First-principles data

Formula & Method & Remark & Result & expt. \\
\hline
V3B2(100) (P4/mbm)/SrGa4O7(100) (C2/c) interface & r²SCAN+rVV10 with HSE06 band edges & this method failed a lab check: a barrier's change between two metals on one substrate & Schottky barrier Φ_n 0.927 eV; Schottky barrier Φ_p 3.45 eV & - \\
CH on Mo0.5W0.5S2 & r²SCAN+rVV10 with HSE06 band edges & - & conduction band offset E_c(CH) − E_c(Mo0.5W0.5S2) 2.95 eV & - \\
Fm-3m YSe(100) on P43212 Cu2S(101) & r²SCAN+rVV10 with HSE06 band edges & this method failed a lab check: a barrier's change between two metals on one substrate & Schottky barrier Φ_n 0.136 eV; Schottky barrier Φ_p 1.18 eV & - \\
aluminum containing dissolved molybdenum at 800 kelvin & DFT-r2SCAN & - & solute misfit volume -2.62 Å^3 & - \\
Bi2In4S9(101) (P2_1/m) on ThCu2P2(0001) (P-3m1) & r²SCAN+rVV10 & - & work of separation 0.562 J m⁻²; minimum interfacial distance 2.37 Å; interface dipole -0.989 eV & - \\
Bi2Te2S(0001) (R-3m)/Sb2Te2Se(0001) (R-3m) & r²SCAN+rVV10 with HSE06 band edges & - & valence band offset E_v(Bi2Te2S) − E_v(Sb2Te2Se) -0.532 eV; conduction band offset E_c(Bi2Te2S) − E_c(Sb2Te2Se) -0.505 eV & - \\
Ti3Se4(10-10) (P6_3/m)/AlAs(110) (F-43m) interface & r²SCAN+rVV10 with HSE06 band edges & this method failed a lab check: a barrier's change between two metals on one substrate & Schottky barrier Φ_n 0.730 eV; Schottky barrier Φ_p 1.25 eV & - \\
BaSe(100) (Fm-3m)/HfO2(001) (Pbca) & r²SCAN+rVV10 with HSE06 band edges & - & valence band offset E_v(BaSe) − E_v(HfO2) 2.57 eV; conduction band offset E_c(BaSe) − E_c(HfO2) -0.767 eV & - \\
B1 barium oxide & DFT-r2SCAN & - & bulk modulus B_0 76 GPa & bulk modulus 73.97 GPa (rock salt, 296 K, adiabatic, Hill average of single-crystal constants, ultrasonic pulse) \\
a-Si0.7Tb0.3O1.13N0.48–GaN interface & DFT-r2SCAN & a learned potential made the glass & density ρ of the insulating film 4.34 g cm⁻³; electronic dielectric constant of the gate insulator 3.17 & - \\
Mo3B2(110) (P4/mbm)/GaPO4(0001) (P3_121) interface & r²SCAN+rVV10 with HSE06 band edges & this method failed a lab check: a barrier's change between two metals on one substrate & Schottky barrier Φ_n 2.26 eV; Schottky barrier Φ_p 4.45 eV & - \\
R-3m B6P(0001) on P63/mmc MoSe2(0001) & r²SCAN+rVV10 with HSE06 band edges & - & valence band offset E_v(B6P) − E_v(MoSe2) -1.25 eV; conduction band offset E_c(B6P) − E_c(MoSe2) 0.550 eV & - \\